{"compound": "ullmannite-type IrSbSe", "space_group": "P213", "system": "(100) surface, ending in SbSe over 2 Ir, from the bulk band edges", "method": "hybrid DFT (HSE06)", "electron affinity χ [eV]": 3.9}